Y3NiAl3Ge2 (10-10) surface (P-62m), 17.9 Å thick film
functional: HSE12s
remark: doubtful: it includes the strain energy of another functional's geometry
surface energy: 1.16 J/m^2